Task: estimate the rev-vdW-DF2 result for an ordered monolayer of the alkyne C12H5F17 (Si-H* + R-C≡CH → Si-CH=CHR*, R = 1H,1H,2H,2H-perfluorodecyl) on Si(110) with every atop Si site capped by one H atom (remark: this kind of calculation missed its lab check).
Answer: packing density with the lowest energy per molecule (out of 2.39 and 3.19) 2.39 molecules/nm²

Task: estimate the BEEF-vdW on rev-vdW-DF2 geometries result for an ordered monolayer of the sulfonic acid C12H26O3S (R-SO3H → RSO3* + H*, R = dodecyl, H* on a surface anion) on bare hexagonal La2O3(0001) (remark: this kind of calculation missed its lab check; at one density or more, includes a rearrangement of the surface).
Answer: packing density with the lowest energy per molecule (out of 2.99, 3.74 and 4.99) 3.74 molecules/nm²

Task: estimate the rev-vdW-DF2 result for an ordered monolayer of the sulfonic acid C6H6O3S (R-SO3H → RSO3* + H*, R = phenyl, H* on a surface anion) on bare tetragonal SrTiO3(001), TiO2-ended (remark: this kind of calculation missed its lab check).
Answer: packing density with the lowest energy per molecule (out of 2.2, 3.3 and 4.95) 3.30 molecules/nm²

Task: estimate the BEEF-vdW on rev-vdW-DF2 geometries result for an ordered monolayer of the carboxylic acid C13H26O2 (R-COOH → RCOO* + ½ H2, R = dodecyl) on clean Ir(111) (remark: this kind of calculation missed its lab check).
Answer: packing density with the lowest energy per molecule (out of 3.93, 4.49 and 5.24) 5.24 molecules/nm²

Q: What does r2SCAN+rVV10 on rev-vdW-DF2 geometries give for an ordered monolayer of the thiol C8H18S (R-SH → RS* + H*, R = octyl, H* on a surface anion) on clean rutile GeO2 (110) surface (remark: this kind of calculation missed its lab check; sensitive to the slab's thickness; at one density or more, not every molecule is bonded to the surface; at one density or more, protons moved, so the layer isn't quite the equation's product)?
A: The packing density with the lowest energy per molecule (out of 2.8, 3.74 and 4.2) is 2.80 molecules/nm².

Q: What does optB88-vdW on rev-vdW-DF2 geometries give for an ordered monolayer of the alkyne C8H6 (R-C≡CH → RCC* + ½ H2, R = phenyl) on uncoated TiN(100) substrate (remark: this kind of calculation missed its lab check)?
A: The packing density with the lowest energy per molecule (out of 3.2, 3.74 and 4.48) is 4.48 molecules/nm².

Q: What does rev-vdW-DF2 give for an ordered monolayer of the phosphonic acid C6H6F9O3P (R-PO(OH)2 → RPO3H* + ½ H2, R = 1H,1H,2H,2H-perfluorohexyl) on uncoated RuAl(110) substrate (remark: this kind of calculation missed its lab check; r2SCAN+rVV10's magnetism here may be an artefact)?
A: The packing density with the lowest energy per molecule (out of 2.28, 2.66 and 3.19) is 3.19 molecules/nm².

Task: estimate the r2SCAN+rVV10 on rev-vdW-DF2 geometries result for an ordered monolayer of the thiol C6H6S (R-SH → RS* + ½ H2, R = phenyl) on clean θ-TaN(0001) slab terminated in Ta (remark: this kind of calculation missed its lab check; at one density or more, a ring has leant over, and binds through its carbons).
Answer: packing density with the lowest energy per molecule (out of 3.36, 3.84 and 4.48) 3.36 molecules/nm²

Task: estimate the rev-vdW-DF2 result for an ordered monolayer of the phosphonic acid C8H19O3P (R-PO(OH)2 → RPO3H* + ½ H2, R = octyl) on uncoated ZrN(100) substrate (remark: this kind of calculation missed its lab check).
Answer: packing density with the lowest energy per molecule (out of 3.18, 3.82 and 4.77) 3.18 molecules/nm²

Q: What does BEEF-vdW on rev-vdW-DF2 geometries give for an ordered monolayer of the thiol C6HF5S (R-SH → RS* + ½ H2, R = pentafluorophenyl) on uncoated NiAl(110) substrate (remark: this kind of calculation missed its lab check)?
A: The packing density with the lowest energy per molecule (out of 2.89, 3.46 and 4.33) is 3.46 molecules/nm².

Task: estimate the BEEF-vdW on rev-vdW-DF2 geometries result for an ordered monolayer of the thiol C11H22S (R-SH → RS* + ½ H2, R = undec-10-enyl) on clean Au(111) (remark: this kind of calculation missed its lab check; without the metal adatoms that real thiolates bind; without the herringbone reconstruction).
Answer: packing density with the lowest energy per molecule (out of 3.92, 4.58 and 5.49) 4.58 molecules/nm²

Q: What does BEEF-vdW on rev-vdW-DF2 geometries give for an ordered monolayer of the phosphonic acid C18H39O3P (R-PO(OH)2 → RPO3H* + ½ H2, R = octadecyl) on bare W(110) (remark: this kind of calculation missed its lab check)?
A: The packing density with the lowest energy per molecule (out of 3.54, 4.04 and 4.72) is 3.54 molecules/nm².

Task: estimate the BEEF-vdW on rev-vdW-DF2 geometries result for an ordered monolayer of the sulfonic acid C4H10O3S (R-SO3H → RSO3* + ½ H2, R = butyl) on bare Al(111) (remark: this kind of calculation missed its lab check).
Answer: packing density with the lowest energy per molecule (out of 3.63, 4.15 and 4.84) 3.63 molecules/nm²

Q: What does r2SCAN+rVV10 on rev-vdW-DF2 geometries give for an ordered monolayer of the phosphonic acid C11H23O3P (R-PO(OH)2 → RPO3H* + H*, R = undec-10-enyl, H* on a surface anion) on bare monoclinic ZrO2(-111) (remark: this kind of calculation missed its lab check; at one density or more, a proton has passed between the heads, so the equation gives their average form; at one density or more, protons moved, so the layer isn't quite the equation's product)?
A: The packing density with the lowest energy per molecule (out of 2.25 and 4.51) is 2.25 molecules/nm².